Simulation summary

[r2SCAN-D4//ωB97X-D3(BJ)] gas-phase ligand-exchange intermediate (reactants MoCl5 + BH3, products MoHCl4 + BH2Cl), doublet, with both the old and the new bonds (remark: not checked against measurements): enthalpy relative to the separated reactants at 298 K = -88.3 kJ/mol
[a collision-limit estimate on PBE0-D3(BJ)] gas-phase reaction Zr(OiPr)4 → Zr(OiPr)3 + OiPr (remark: not checked against measurements): log10 k∞ (s⁻¹), upper bound, 200 °C = -30.7, log10 k∞ (s⁻¹), upper bound, 300 °C = -21.7, log10 k∞ (s⁻¹), upper bound, 400 °C = -15.4